Simulation summary

Within LAK on r2SCAN geometries, an O atom (bonded to 1 In, 1 Ga and 2 Zn; to 1 In, 1 Ga and 1 Zn without the defect; 3.35 Å from the defect) at interstitial H (charge -1; as a hydroxyl; nearest metals Zn at 2.4 Å, In at 2.6 Å, In at 2.6 Å, Zn at 2.8 Å and In at 3.2 Å) in a-InGaZnO4 (remark: such values missed their lab check; a learned potential made the glass; it may ionize in a larger cell; metals trap two of the electrons, and in HSE06 such forms are almost never as stable as charge +1; includes a lasting rearrangement of the glass) is found to have a NQCC C_Q for ¹⁷O of 2.01 MHz.